Calculated properties

Task: estimate the r2SCAN meta-GGA result for PuZnPN (R-3m).
Answer: EFG tensor eigenvalue V_zz for Zn 2.72 ×10²¹ V/m², η of the EFG at Zn 0.00, absolute value of the nuclear quadrupole coupling constant of zinc 8.03 MHz, highest nuclear quadrupole resonance frequency of zinc 2.41 MHz, EFG tensor eigenvalue V_zz for P 0.68 ×10²¹ V/m² and η of the EFG at P 0.00

Q: What does r2SCAN meta-GGA give for La₂Fe₂In (Immm)?
A: The DOS at the Fermi level is 0.77 per eV per atom.

Task: estimate the r²SCAN+rVV10 result for Tl2AgCuSe4 (I-4).
Answer: position of the reflectivity dip 420 nm and dip reflectivity R_dip 22 %

Q: What does r2SCAN meta-GGA give for CsGaF₄ (P4/mmm)?
A: The convex hull distance ΔE_hull is 0.0 meV atom⁻¹, the cohesive energy E_c is 4.20 eV/atom and the density is 4.76 g/cm³.

Task: estimate the r2SCAN meta-GGA result for Ti₂W₂Rh (I4/mmm) (remark: metallic, and in good metals electrons carry most of the heat).
Answer: bulk-to-shear modulus ratio 2.15, speed of sound (longitudinal) 5.48 km s⁻¹, v_t 2.94 km s⁻¹, v_m 3.28 km s⁻¹, Debye temperature θ_D 393 K and κ_min 1.0 W/mK

Task: estimate the r2SCAN meta-GGA result for HfIrAl5 (P4/mmm).
Answer: avg. Im ε_inter for λ from 800 to 2500 nm 23

Q: What does r²SCAN+rVV10 give for LiC₃O₃N₃H₃Cl (R3m)?
A: The DOS effective mass m_d* of the conduction band is 7.7 m₀, the effective density of states for electrons at room temperature is 5.4e+20 cm⁻³, the energy distance from the lowest conduction band to the next is 0.10 eV, the hole mass is 6.2 m₀, the valence band DOS mass is 7.5 m₀ and the N_v at room temperature is 5.2e+20 cm⁻³.

Q: What does r²SCAN+rVV10 give for Na₃CeAc₂S₆ (C2/m)?
A: The cerium site moment is 0.99 Bohr magnetons.